Calculations on free-standing monolayer 2H-MoSe2 with N replacing Se next to a vacancy of Se in the opposite Se plane with dielectric-dependent range-separated hybrid r2SCAN (remark: such values missed their lab check) yield a (1+/0) donor level above the valence band of 0.84 eV, a (1+/0) donor level below the conduction band of 1.60 eV, a Fermi-level position of the +1/0 charge-state transition, with the vacuum level as zero of -5.15 eV, a (0/1-) acceptor level above the valence band of 1.64 eV, a (0/1-) acceptor level below the conduction band of 0.80 eV and a Fermi-level position of the 0/-1 charge-state transition, with the vacuum level as zero of -4.35 eV.
Calculations on oxygen interstitial in melt-quenched amorphous InGaZnO4 (270 K/ps) (at a site where it rests at charge 0 as a peroxide ion, with O bonded to In at 2.17 Å, In at 2.23 Å, In at 2.24 Å, and O bonded to Ga at 1.90 Å, In at 2.25 Å) with HSE06 (relaxed in HSE06) (remark: a learned potential made the glass; not checked against measurements, and a related check on crystals missed; one site in one model) yield a (0/2-) transition level above the valence band of 1.37 eV.
Calculations on substitutional Sb on the In site in ordered In0.125Al0.875N in Cm (an ordered alloy) with DD-RSH-CAM (remark: a charge may not be stable) yield a (2+/1+) double donor level above the valence band of 3.80 eV, a (2+/1+) double donor level below the conduction band of 1.43 eV, a (1+/0) donor level above the valence band of 3.81 eV, a (1+/0) donor level below the conduction band of 1.41 eV, a (0/1-) acceptor level above the valence band of 5.12 eV and a (0/1-) acceptor level below the conduction band of 0.11 eV.
With HSE06, we obtain for Rh at an interstitial site in beta-Si3N4 (net spin 2 μB at charge +1 and 1 μB at charge 0) a (1+/0) donor level above the valence band of 3.13 eV and a (1+/0) donor level below the conduction band of 2.63 eV.
Calculations on Gd on C's site in 3C-SiC in F-43m with r2SCAN with HSE06 band edges (remark: a lower state may be missing; a charge may not be stable; this method missed its lab check; 4f levels left out) yield a (2+/1+) double donor level above the valence band of 1.74 eV, a (2+/1+) double donor level below the conduction band of 0.49 eV, a (1+/0) donor level above the valence band of 1.90 eV and a (1+/0) donor level below the conduction band of 0.32 eV.
With HSE06, we obtain for Cl at an interstitial site in zincblende CdS (remark: a lower state may be missing; this method missed its lab check) a (1+/1-) transition level above the valence band of 1.34 eV and a (1+/1-) transition level below the conduction band of 0.77 eV.
With DD-PBE0 on r2SCAN geometries, we obtain for an added Co atom in a-Si3N4 (mean over cells' lowest sites) (remark: not checked against measurements; a learned potential made the glass; the guest binds to a flaw of the glass in some cells) a (2+/1+) double donor level above the valence band of 1.96 eV and a (1+/0) donor level above the valence band of 2.58 eV.
With G₀W₀@r2SCAN + r2SCAN relaxation energies, we obtain for W at an interstitial site in rutile (TiO2) (remark: a lower state may be missing; the guest may have taken a host atom's site; spin-orbit coupling matters here, and is left out; less sure for a partly filled d or f shell; an unsure finite-size correction; the host's gap is unsure; not converged with the cell's size; not checked against measurements) a (6+/4+) transition level above the valence band of 2.68 eV.